Simulation summary

compound; space group; system; theory; remark; result; lab value
Na5Fe4(AsO4)5(SeO4); I-4c2; -; r2SCAN+rVV10; -; "volumetric mass density 4.32 g cm⁻³; energy above the lowest-energy combination of other phases 11 meV/atom; atomization energy per atom 4.49 eV/atom"; -
Ag7Ga6Te13; C2221; -; r2SCAN; +0.72 eV on another face; COOH adsorption energy minus HCOO adsorption energy with the r2SCAN meta-GGA functional -0.08 eV; -
OsSi2 (osmium disilicide); Cmce, No. 64; -; HSE06; -; "calculated minimum vertical gap between the valence and conduction bands 1.56 eV; calculated band gap including spin-orbit coupling 1.40 eV"; band gap 1.4 eV (orthorhombic)
NaFe2AsO12S2; P-1, No. 2; -; HSE06; -; "calculated minimum vertical gap between the valence and conduction bands 3.84 eV; calculated band gap including spin-orbit coupling 3.80 eV"; -
W4V8Hf7PtO48; P1, No. 1; -; HSE06; -; calculated minimum vertical gap between the valence and conduction bands 3.77 eV; -
CoN (cobalt mononitride); P4_2/mnm, No. 136; -; r2SCAN; -; "maximum local magnetic moment 1.45 Bohr magnetons; saturation magnetization 0.00 T; absolute spin polarisation at the Fermi level 0.00 %; E(lowest non-FM order) − E(FM) -77 meV per magnetic atom"; -
ordered W0.5Mo0.5Te2; P-6m2, No. 187; start: r²SCAN; G0W0@r2SCAN; -; "smallest vertical quasi-particle gap at the G₀W₀ level with an r²SCAN reference 1.26 eV; lowest direct bandgap relative to the fundamental bandgap (one-shot GW from r2SCAN) 0.12 eV"; -
Zn2Pt17Mg30; P-4m2, No. 115; neutral Pt-site vacancy, μ_Pt at the Pt-rich limit; r2SCAN; -; ΔE_f 0.49 eV; -
TiAl20NiBaNa2O35; P-1, No. 2; -; r2SCAN; -; enthalpy of formation -3.14 eV/atom; -
KCuC2; P4/mmm; -; r2SCAN; -; "volumetric mass density 2.36 g cm⁻³; atomization energy per atom 4.77 eV/atom"; -
Mo5As2P4; P-6m2, No. 187; -; r2SCAN; -; average volume per atom 15.5 A^3/atom; -
Cd(OH)Cl; P-3m1; -; r2SCAN+rVV10; -; enthalpy of formation -1.26 eV/atom; Cd(OH)Cl (P63mc): formation enthalpy -119 kcal/mol (298 K)
Co4ZrMg(100) surface; F-43m, No. 216; -; r2SCAN; -; E_surf 2.12 J/m2; -
perovskite potassium trifluoromagnesate; -; -; r2SCAN; -; "volumetric mass density 3.17 g cm⁻³; energy above the lowest-energy combination of other phases -24 meV/atom; atomization energy per atom 4.62 eV/atom"; density 3.188 g/cm³ (cubic perovskite, 293 K, X-ray density)
In14Hg6Cu14BPS34; P1, No. 1; -; r2SCANh; -; enthalpy of formation -0.57 eV/atom; -
Rh3NiSi4; R3, No. 146; -; r2SCAN; -; average volume per atom 12.5 A^3/atom; -